Calculated properties

Within DFT-HSE06, Te on P's site next to a vacancy of P in zinc-blende GaP [F-43m] (charge +1, spin 1/2, about C1 symmetry, nucleus: Te with 4 Ga at 2.62 to 2.89 Å, part of the defect, 4.24 Å from the atom with the most spin) (remark: this charge is never the stable one; the isotropic part lacks core polarization; in a test radical the isotropic part was over 25% off the all-electron value) is found to have a principal component of the ¹²⁵Te A tensor smallest in absolute value of -124 MHz, a ¹²⁵Te hyperfine tensor eigenvalue middle in magnitude of -126 MHz and a largest-magnitude principal value of the ¹²⁵Te hyperfine tensor of -167 MHz.